Task: estimate the LAK on r2SCAN geometries result for an In atom (bonded to 5 O; 2.63 Å from the defect) at interstitial H (charge +1; as a hydroxyl; nearest metals In at 2.6 Å, In at 2.6 Å, Ga at 2.8 Å, Zn at 3.4 Å and In at 3.5 Å) in a-InGaZnO4 at a low density of 4.75 g/cm³ (remark: such values missed their lab check, which had only other elements; a learned potential made the glass; the sign means little, as η is near 1).
Answer: quadrupole coupling C_Q of ¹¹⁵In -141 MHz